Simulation summary

Q: What does r2SCAN meta-GGA give for Ga9As8N (P1)?
A: The lowest energy change on exchanging the positions of two dissimilar atoms is 2.13 eV.

Task: estimate the r²SCAN+rVV10 result for rhombohedral double perovskite Ba2BiSbO6.
Answer: heat of formation -2.3 eV atom⁻¹